Calculated properties

DFT (r2SCAN) run on pyrochlore Y2Ti2O7 (Fd-3m) finished: wavenumber of the highest-lying longitudinal polar phonon = 732 cm^-1
hybrid DFT (HSE06) run on VCl3 (vanadium(III) chloride) (#2) finished: electronic part of the relative permittivity (εel) = 3.62, index of refraction (n) = 1.90, birefringence Δn = 0.224, R (below Eg) = 0.097, electronic polarisability = 10.3 Å³ per formula unit
DFT (r2SCAN) run on ordered Mg0.2Zn0.8Se (#156) finished: mean onsite force constant of the magnesium atoms = 113 N/m, mean onsite force constant of the zinc atoms = 95 N/m, mean onsite force constant of the selenium atoms = 130 N/m
DFT (r2SCAN) run on Li2U3V2O15 (I41/amd) (remark: has imaginary modes) finished: wavenumber of the most imaginary phonon mode = -101 cm^-1, phonon cut-off frequency ν_max = 974 cm^-1, highest longitudinal-optic mode frequency at the Brillouin zone centre = 960 cm^-1